According to PBE+D3(BJ), monoclinic In<sub>4</sub>Ga<sub>4</sub>P<sub>5</sub>As<sub>3</sub> (Cm) has a formation energy of -0.25 eV per atom. According to PBEsol, tetragonal zirconia (P4<sub>2</sub>/nmc) has a formation energy of -3.54 eV per atom. Measurements on ZrO2 (baddeleyite, P21/c) find a formation enthalpy of -1097.5 kJ/mol, or -3.7915 eV/atom (298.15 K). According to MACE-MPA-0 (machine-learned potential), trigonal ZnHg<sub>2</sub>STe<sub>2</sub> (P3m1) has a formation energy of -0.28 eV per atom. At the r²SCAN level, cubic CuIn<sub>2</sub> intermetallic (Fm-3m) shows a formation energy of -0.07 eV per atom. According to PBEsol, monoclinic barium gallate (Cc) has a formation energy of -2.27 eV per atom. According to r²SCAN, hexagonal Cu<sub>5</sub>Co<sub>3</sub> intermetallic (P-6m2) has a formation energy of 0.39 eV per atom. At the PBE level, cubic lithium manganese chloride (Li<sub>6</sub>MnCl<sub>8</sub>) (Fm-3m) shows a formation energy of -1.70 eV per atom. At the PBEsol level, cubic VCr<sub>2</sub>Sn intermetallic (Fm-3m) (remark: doubtful) shows a formation energy of 0.10 eV per atom. According to rev-vdW-DF2, WVP2Br2 (P-6m2) (remark: doubtful) has a formation energy of -0.32 eV per atom. According to PBEsol, Cd5OSe4 (I4/mmm) has a formation energy of -0.51 eV per atom. According to PW91, monoclinic ordered In<sub>0.5</sub>Al<sub>1.5</sub>O<sub>3</sub> (Cm) (remark: doubtful: it includes the strain energy of another functional's geometry) has a formation energy of -2.70 eV per atom. At the revPBE level, tetragonal TiTaMo<sub>2</sub> intermetallic (P4/mmm) shows a formation energy of -0.09 eV per atom.